DFT results

* rhombohedral MgSiO3 (R3c), biaxial ε∥ = -2.4%, (0001) plane: WC effective mass of electrons 0.45 m_e
* monoclinic HfO2 (P21/c), +3% biaxial strain in the (001) plane: vdW-DF-cx effective mass of electrons 1.37 m_e
* monoclinic SnCs4O4 (C2/c): GGA-PBE effective mass of electrons 0.38 m_e
* monoclinic SnSiO4 (C2): GGA-PBEsol effective mass of electrons 0.63 m_e
* monoclinic ZrGeSi2O8 (C2/m), biaxial ε∥ = +1.6%, (001) plane: GLLB-SC effective mass of electrons 0.47 m_e
* Mg3Cd3SeTe5 (P3m1), +1.2% biaxial strain in the (10-10) plane: GGA-PBEsol effective mass of electrons 0.12 m_e
* trigonal AlInCu2Se4 (P-3m1): r2SCAN+D3(BJ) effective mass of electrons 0.31 m_e
* trigonal AlBP2 (P3m1), biaxial ε∥ = -2%, (0001) plane: SCAN (remark: doubtful) effective mass of electrons 0.39 m_e
* 21R-SiC, biaxial ε∥ = +1.6%, (10-10) plane: GFN1-xTB (tight binding) effective mass of electrons 0.58 m_e; vs experimental value: unstrained SiC (alpha, wurtzite, P63mc): electron mass 0.6 m_e (300 K)
* cubic SnSi3C4 (P-43m), biaxial ε∥ = +1%, (111) plane: GGA-PBEsol effective mass of electrons 0.59 m_e
* tetragonal Mg2NaKAs2 (P4mm), biaxial ε∥ = +3%, (100) plane: GGA-PBEsol effective mass of electrons 0.11 m_e
* tetragonal WSnO5 (I4mm): GGA-PBEsol (remark: doubtful) effective mass of electrons 1.39 m_e
* rhombohedral YKS2 (R-3m), +1.5% [11-20] uniaxial strain, lateral dimensions fixed: r²SCAN (remark: doubtful) effective mass of electrons 0.59 m_e
* demicheleite-(Cl) (BiSCl), at p = 3 GPa: LDA effective mass of electrons 0.99 m_e
* SnSi3O8 (C2), at 6 GPa: LDA effective mass of electrons 0.52 m_e
* tetragonal TaYO4 (P-4m2): r²SCAN (remark: doubtful) effective mass of electrons 0.74 m_e